DFT-r2SCAN run on C-type Dy₂O₃, As_O finished: Bader charge of the As atom in charge state +5 = 1.62 e, Bader charge of the As atom in charge state +3 = 0.46 e, Bader charge of the As atom in charge state +1 = -0.66 e, Bader charge of the As atom in charge state -1 = -1.60 e
CCSD(T)//ωB97X-D3(BJ) run on gas-phase ion-pair formation e⁻ + Se(SiMe3)F → SeF⁻ + SiMe3⁺ + e⁻ (remark: not checked against measurements) finished: thermodynamic threshold energy at 0 K = 7.37 eV
transition-state theory on HSE06-D3(BJ)//r2SCAN+rVV10 run on α-phase Al₂O₃(0001) surface after hydroxylation, with an areal density of bridging OH of 15.3 nm⁻², reaction O-H* + (O)2MoCl3* → (O)3MoCl2* + HCl (later ligand exchange; following O-H* + MoCl5 → O-MoCl4* + HCl and then O-H* + O-MoCl4* → (O)2MoCl3* + HCl; the grafted Mo is bonded to two O and one OH of the surface), 1.37 nm² surface cell (remark: r2SCAN+rVV10 missed its lab check on barriers; a higher saddle may lie on the way; the products lie above the transition state) finished: log10 of the rate constant in s⁻¹ from an intermediate at 100 °C = 6.3, log10 of the rate constant in s⁻¹ from an intermediate at 200 °C = 7.8, log10 of the rate constant in s⁻¹ from an intermediate at 300 °C = 8.8, log10 of the rate constant in s⁻¹ from an intermediate at 400 °C = 9.5
r2SCAN+rVV10//rev-vdW-DF2 run on atomic O adsorbed on Ru(0001) precovered with 0.6 cymene per nm², 1.59 nm² cell, cymene: p-cymene (remark: the same calculation in rev-vdW-DF2 missed its lab check on clean surfaces; the clean surface's cell may differ in width) finished: shift in adsorption energy vs. the clean surface (positive if weaker) = -0.07 eV